We ran r²SCAN on calcium zinc phosphate (space group #2) and found that its density is 3.64 g/cm³, its energy above competing phases is -20 meV/atom and its cohesive energy is 5.14 eV/atom. Experimentally, MgZn2 (η', distorted Ni2In (B8_2) type, P21/m) has a density of 4.34 g/cm³ (density from lattice constants, precipitate in Al-Zn-Mg alloy, electron diffraction). We ran r2SCAN+rVV10 on C14 MgZn₂ and found that its density is 5.42 g/cm³, its energy above competing phases is -21 meV/atom, its cohesive energy is 1.88 eV/atom and its states at Fermi level is 0.21 per eV per atom.